Computed values

formula; symmetry; case; theory; remark; result
In3PAsN; Pm; -; rSCAN; doubtful: it includes the strain energy of another functional's geometry; formation energy -0.13 eV/atom
intermetallic Ti3W3Ir2; Pmm2; -; PBEsol; -; volume 15.2 Å³/atom
alarsite (aluminum arsenate); -; biaxially strained by +4.5% in the (0001) plane; PBEsol; -; strain normal to the (0001) plane -1.760 %
ordered Ba0.5Sr0.5ZrO3; Pmm2; -; HSE06; doubtful: the cell's symmetry or starting geometry may have kept it from a lower structure; theoretical band gap 4.83 eV
ordered InP0.5As0.5; P3m1; uniaxial [0001] strain of -1%; PBEsol; without LO-TO splitting; highest zone-center phonon 304 cm-1
ordered Sr1.5Ca0.5NiO3; Cm; -; PBE+U; -; largest spin moment on one atom 1.620 μB
ordered GaSb0.75As0.25; P-43m; -; r²SCAN; -; formation energy -0.26 eV/atom
ordered TiSi0.75Ge0.25; P2/m; biaxially strained by +1% in the (100) plane; r²SCAN; -; "density of states within about 0.2 eV of the Fermi level 0.487 states/eV per atom; energy relative to the unstrained cell 2.188 meV/atom; mean in-plane stress, positive in tension 2.374 GPa"
ordered MgSn0.5Si0.5O3; R3; biaxially strained by +1.5% in the (10-10) plane; rigid-ion Morse (force field); -; "energy relative to the unstrained cell 3.925 meV/atom; mean in-plane stress, positive in tension 3.905 GPa"
strontium magnesium chromium oxide Sr4MgCr3O10; I-4m2; -; CHGNet 0.3.0 (machine-learned potential); -; lowest optical phonon at the zone centre (negative if imaginary) -61.54 cm⁻¹
CaGa2H2; P-3m1; on the lattice of BaGa2H2; LAK; -; density of states within about 0.2 eV of the Fermi level 0.041 states/eV per atom
gallium phosphide (GaP); R-3m; biaxially strained by +2.4% in the (0001) plane; PBE; -; "energy relative to the unstrained cell 11.91 meV/atom; mean in-plane stress, positive in tension 3.598 GPa"
PtCr4C2P; Ibam; -; PBE; -; "lattice constant a 5.271 Å; lattice constant b 5.304 Å; lattice constant c 12.02 Å"
BiSbSTe2; Cm; -; PET-OMat-S+D3(BJ) (machine-learned potential); -; volume 29.8 Å³/atom
bismuth ruthenium scandium oxide Bi2RuScO6; P4/mmm; at p = 8 GPa; PBE; -; "lattice constant a 3.950 Å; lattice constant c 7.986 Å; density 8.794 g/cm³; mean distance to the nearest neighbour 2.126 Å; mean distance from the Sc site to its 6 nearest neighbours 1.997 Å"
Al3PAsSb; Imm2; -; r2SCAN+rVV10; doubtful: it includes the strain energy of another functional's geometry; formation energy -0.47 eV/atom
WMo3Te8; Pmm2; +2% biaxial strain in the (010) plane; r2SCAN+rVV10; -; volume 26.6 Å³/atom
ordered Hf0.5Ti0.5O2; I-4m2; uniaxial [001] strain of +1%; RPBE; -; "energy relative to the unstrained cell 0.463 meV/atom; uniaxial stress, positive in tension 1.208 GPa"
ZrCaO2I2; P4mm; at p = 2 GPa; PBE+D3(BJ); -; theoretical band gap 1.08 eV
Hf2ZrTaSe8; P2/m; -0.5% uniaxial strain along [010]; r2SCAN+D3(BJ); -; longest distance from Ta to its first shell of neighbours 2.620 Å
Hf2TaC3; C2/m; C2/m order with 50% unlike pairs; r2SCAN+rVV10; -; density of states within about 0.4 eV of the Fermi level 0.197 states/eV per atom
lithium niobium silver oxide LiNb2AgO6; R32; -; HSE06@PBE; -; theoretical band gap 3.36 eV
GeSiO4; Immm; -; PBEsol; -; volume 8.7 Å³/atom
HfSi2C2Sn; P3m1; -; PBEsol; -; "density 7.057 g/cm³; mean distance to the nearest neighbour 2.093 Å; lattice constant a 3.121 Å; lattice constant c 10.53 Å; mean distance from the Hf site to its first shell of neighbours 2.801 Å"